Calculated properties

Within DFT (PBEsol), Zr diffusion along the (11-22)[1-100] symmetric tilt grain boundary in hcp Ru (remark: the same calculation in r2SCAN missed its lab check) is found to have an energy of substitutional Zr above the most favourable Zr configuration there of 0.00 eV and an energy of substitutional Zr paired with an Ru-site vacancy, relative to the lowest-energy Zr state there of 1.52 eV.